Crystal  Space group  Functional  Remark  dE_g/dP [meV/GPa]  Calculated hydrostatic deformation potential of the gap (dE_g/dlnV) [eV]  Calculated rate of change of the minimum vertical gap with the natural logarithm of volume [eV]  Bulk modulus (K) [GPa]
Ag3Cu3P2S8  P1, triclinic  r²SCAN  -  51.1  -3.64  -4.13  71.2
NaTl2RhF6  Fm-3m  r²SCAN  -  22.2  -1.16  -1.06  52.3
Y2Se2S  Immm  r²SCAN+rVV10  -  -63.6  3.00  2.20  47.1
samarium oxysulfide  P-3m1, trigonal  r²SCAN  4f levels left out  18.5  -2.25  -3.37  122